Calculated properties

r2SCAN gives orthorhombic CuGaS₄Zn₂ (P222₁) a phononic thermal conductivity κ_ph parallel to the crystallographic a axis at 300 K from the BTE at the r2SCAN level of 15.00 W/(m·K), a component of the lattice thermal conductivity tensor along b at 300 K (DFT-r2SCAN, BTE) of 14.42 W/(m·K), a c-axis lattice thermal conductivity at 300 K from the Boltzmann transport equation with r2SCAN of 14.57 W/(m·K), a Λ at κ_cum/κ_L = 0.5 (r2SCAN phonon BTE, 300 K) of 273.4 nm, a direction-averaged phonon thermal conductivity of the isotopically pure crystal at 300 K from the Boltzmann transport equation with r2SCAN of 14.90 W/(m·K) and a fractional four-phonon contribution to the inverse lifetime of heat-carrying phonons at 300 K from Boltzmann transport theory at the r2SCAN level of 14.5 %.
HSE06 predicts that tetragonal AgAlBe₂Te₄ (I4̄2m) has a net spin moment of 0.00 μB per atom.
r2SCAN predicts that Ru2ZrSi (Fm-3m) has an E_form of -0.79 eV/atom.
HSE06 predicts that rhombohedral Ba₃O₄Sr (R3m) has a net spin moment of 0.00 μB per atom.